rhombohedral ZnNiCo$_2$Mg$_4$ in No. 166 was studied in optB88-vdW+SOC, where its density of electronic states g(E) within roughly 0.2 eV on either side of the Fermi level equals 0.654 states/eV per atom, its largest single-site spin moment (m$_{max}$) equals 0.608 Bohr magnetons and its maximum absolute m$_{orb}$ over all atomic sites equals 0.062 Bohr magnetons. Within DFT (PBEsol), tetragonal VBiBa$_2$N$_4$ in No. 99 is found to have a density of electronic states g(E) within roughly 0.2 eV on either side of the Fermi level of 0.160 states/eV per atom. tetragonal InLa$_2$O$_2$ in No. 139 was studied in optPBE-vdW, where its density of electronic states g(E) within roughly 0.2 eV on either side of the Fermi level equals 0.951 states/eV per atom. Within DFT (LDA), rhombohedral BiIn$_2$Se in No. 166 (remark: doubtful) is found to have a density of electronic states g(E) within roughly 0.2 eV on either side of the Fermi level of 0.375 states/eV per atom. Within DFT (PBEsol), orthorhombic NiCu$_4$Ru in No. 38 is found to have a density of electronic states g(E) within roughly 0.2 eV on either side of the Fermi level of 0.818 states/eV per atom. Within r2SCAN+rVV10, monoclinic Sn$_2$MoS$_4$Se$_2$ in No. 12 (under biaxial strain of -1% in the (001) plane) is found to have a density of electronic states g(E) within roughly 0.2 eV on either side of the Fermi level of 0.182 states/eV per atom, a degree of spin polarisation around E$_F$ of 59.93 %, a largest single-site spin moment (m$_{max}$) of 1.637 Bohr magnetons, a strain energy of 2.297 meV per atom and a mean in-plane normal stress in the tension-positive convention of -1.530 GPa. trigonal Al$_3$Cu$_2$ in No. 164 ((10$\bar{1}$0) biaxial strain, ε$_∥$ = +1.6%, ε$_⊥$ = 0) was studied in hybrid DFT (HSE06), where its density of electronic states g(E) within roughly 0.2 eV on either side of the Fermi level equals 0.203 states/eV per atom. Within r2SCAN+rVV10, orthorhombic Al$_2$Cu$_4$NiTi in No. 47 is found to have a density of electronic states g(E) within roughly 0.2 eV on either side of the Fermi level of 0.554 states/eV per atom.